Simulation summary

Crystal & Space group & Theory & Computed smallest valence-to-conduction band gap at the same k-point [eV] \\
\hline
Na$_{2}$TeO$_{4}$ & I4/mmm & mBEEF & 2.530 \\